gas-phase fragmentation [W(NH2)]⁺ → W⁺ + NH2 by ωB97M-V//ωB97X-D3(BJ) (remark: not checked against measurements) → dissociation energy at 0 K 4.56 eV